According to r²SCAN, Ti on Si's site next to a vacancy of N in beta-Si3N4 (space group P63/m) (charge -1, on the N site with 3 Si at 1.73 Å) (remark: the vacancy's electrons may be shared out unevenly) has a mean Bader charge on 2 N atoms at 3.3 Å from the defect centre of -2.32 e, a Q_N (Bader, single atom at r = 3.4 Å from the defect centre) of -2.30 e and a mean Bader charge on 2 Si atoms at 3.5 Å from the defect centre of 3.08 e.